First-principles data

B3 aluminium arsenide, complex of As-site C and an As-site vacancy (C_As–V_As), charge 0, atom: C with 4 Al at 1.95 to 2.04 Å, part of the defect | r²SCAN ΔSCF (remark: such values missed their lab check; one k-point can split like atoms by about 0.3 eV) | ΔEB(C 1s) relative to C_As (q = -1) 0.46 eV | initial-state component of the C 1s XPS chemical shift, referenced to carbon substituting for arsenic in the -1 charge state 0.46 eV | C 1s XPS shift due to final-state effects (referenced to carbon substituting for arsenic in the -1 charge state) 0.00 eV